First-principles data

* wolframite-type InVO4 (P2/c), W substituting for V, 1 in 4: r2SCAN lattice parameter a 4.750 Å, cell parameter along the b axis 5.678 Å, lattice parameter c 5.007 Å, mean distance between the dopant and its 6 nearest neighbours 1.920 Å, ΔV_atom/V_atom 2.405 %
* tetragonal Ba5InSi2 (I4/mcm, tetragonal), neutral vacant In site, 32-atom supercell: r2SCAN+rVV10 electronic density of states near the Fermi level (within about 0.4 eV) 0.731 states/eV per atom
* trigonal Sc2C (P-3m1, trigonal), Ge at the C position, dopant: Ge, 25%: r2SCAN+D3(BJ) electronic density of states near the Fermi level (within about 0.4 eV) 0.814 states/eV per atom
* Ta3NbSe3S3 (Pm): WC electronic density of states near the Fermi level (within about 0.4 eV) 0.434 states/eV per atom
* (100) tetragonal ScRh2Si surface (I4/mmm, tetragonal), 8.2 Å thick layer: mBEEF E_vac − EF 3.97 eV
* tetragonal SrCaS4 (P4/nbm, tetragonal): vdW-DF-cx cell volume per atom 22.0 Å3/atom
* (100) tetragonal ZrNiCuSi2 surface (I-4m2, tetragonal), 3.7 Å thick layer: LDA (remark: doubtful: it includes the strain energy of another functional's geometry) surface formation energy 2.35 J/m2
* monoclinic Sb4As2TeS3 (Cm, monoclinic): HSE06+D3 lattice parameter a 11.01 Å, cell parameter along the b axis 3.998 Å, lattice parameter c 12.73 Å, calculated density 5.554 g/cc, mean NN distance 2.501 Å, angle between the a and c axes of the conventional cell 113.3 °
* VMn3Te8, sheet: r2SCAN (remark: doubtful: the moment doesn't fit the electron count, so bands are partly filled on this k-mesh) calculated E_gap (HOMO-LUMO) 0.000 eV
* rhombohedral SrNi2Ge (R-3m, rhombohedral): PET-OMat-S (machine-learned potential) GH 30.31 GPa, polycrystalline Young's modulus (Hill) 79.31 GPa, stiffness matrix element C11 167.9 GPa, stiffness matrix element C12 77.17 GPa, stiffness matrix element C13 20.49 GPa, stiffness matrix element C33 95.84 GPa
* 2H-WS2 (P6_3/mmc, hexagonal), Zn at the W position, sublattice concentration 1/8: DD-RSH-CAM (remark: doubtful) calculated max. energy gap near EF 0.424 eV, calculated E_gap (HOMO-LUMO) 0.424 eV, total spin moment ms of the cell 2 μ_B; vs experiment: undoped WS2 (P63/mmc): band gap = 1.4 eV (bulk, indirect)
* monoclinic ZrSe3 (P2_1/m, monoclinic), Ir at the Se position (site 3 of 3), sublattice concentration 1/24: r2SCAN-L (remark: doubtful: it includes the strain energy of another functional's geometry) substitution energy E_sub 3.62 eV
* (001) tetragonal Ba2CuO4 surface (I4/mmm, tetragonal), 6.4 Å thick layer: PBEsol electronic density of states near the Fermi level (within about 0.2 eV) 0.884 states/eV per atom
* Ti4Ni2O (Fd-3m), N substituting for O, 1 in 4: r2SCAN electronic density of states near the Fermi level (within about 0.4 eV) 0.773 states/eV per atom, spin polarization P close to the Fermi level 21.43 %, total spin moment ms of the cell 10.3 μ_B, largest on-site spin moment 0.452 μ_B
* Sr3RhIn3Sn2 (P31m): r2SCAN+SOC (remark: doubtful: the average over energy may be far from the value at the Fermi level itself, and can even change the other way) electronic density of states near the Fermi level (within about 0.4 eV) 0.502 states/eV per atom
* Cs2AgCuBr3Cl3 (Fmm2): LDA (remark: doubtful: it includes the strain energy of another functional's geometry) formation energy -1.26 eV atom⁻¹
* rhombohedral Sr3B2O6 (R-3c, rhombohedral), Ga at the B position, sublattice concentration 1/8: HSE06 calculated max. energy gap near EF 5.568 eV, calculated E_gap (HOMO-LUMO) 5.568 eV
* monoclinic CuCrGeS4 (C2/m, monoclinic), neutral Ge-on-S antisite (next to 1 Cr, 1 Cu and 2 Ge), 28-atom supercell: SCAN+rVV10 (remark: doubtful: the moment doesn't fit the electron count, so bands are partly filled on this k-mesh) total spin moment ms of the cell 1.221 μ_B, largest on-site spin moment 3.023 μ_B
* (100) monoclinic PdAg4Sn surface (C2/m, monoclinic), 8.6 Å thick layer: r2SCAN+SOC (remark: doubtful) E_vac − EF 4.24 eV
* (11-20) rhombohedral Na5HCl4 surface (R-3m, rhombohedral), 7.8 Å thick layer: r2SCAN-L E_vac − E_VBM 5.05 eV
* Zr2NbAu (P4/mmm), (110) surface, 7.3 Å film: HSE06 calculated electronic band gap 0.00 eV
* ε-FeSi-type NiSi, Sn at the Si position, dopant: Sn, 6.25%: r2SCAN lattice parameter a 4.508 Å, mean distance between the dopant and its 7 nearest neighbours 2.552 Å, ΔV_atom/V_atom 2.909 %
* cubic Ti3Pt (Pm-3n, cubic), Cd at the Ti position, sublattice concentration 1/24: PBEsol electronic density of states near the Fermi level (within about 0.4 eV) 1.143 states/eV per atom
* AsSeCl (C2/m), sheet, 3 layers: rVV10 cleavage energy Ecl 0.35 J/m2
* orthorhombic In3GaAs2Sb2 (Fmm2, orthorhombic): PBEsol cell volume per atom 29.8 Å3/atom
* VHfTaC3 (I4mm), (100) surface, 7.8 Å film: HSE06 calculated electronic band gap 0.00 eV
* Mo2SSe2Te, sheet: r2SCAN+D3(BJ)-ATM (remark: doubtful) electron affinity 3.58 eV
* (110) cubic RuFeRhGa surface (F-43m, cubic), 8.4 Å thick layer: PBEsol surface formation energy 2.34 J/m2
* monoclinic Cu2GeS3 (Cc): HSE12s cell volume per atom 18.8 Å3/atom
* monoclinic Cu6V2S4Te3Se (Cm, monoclinic): PET-MAD-S 1.6 (machine-learned potential) GH 22.89 GPa, polycrystalline Young's modulus (Hill) 58.11 GPa, highest Γ-point phonon frequency of the simulation cell 428.8 cm⁻¹, mixing enthalpy with respect to Cmm2 Cu3VS2Te2 and Cmm2 Cu3VS2Se2 -0.008 meV/atom, ν (Hill average) 0.269, longitudinal wave velocity of the polycrystalline aggregate 3.792 km/s
* (100) tetragonal YAg8 surface (I4/mmm, tetragonal), 8.8 Å thick layer: SCAN+rVV10 E_vac − EF 4.44 eV
* (10-11) A-type Y2O3 surface (P-3m1, trigonal), 11.1 Å thick layer: r2SCAN+D3(BJ) calculated smallest valence-to-conduction band gap at the same k-point 0.579 eV; vs experiment: bulk Y2O3 (Ia-3): band gap = 5.6 eV (approximate)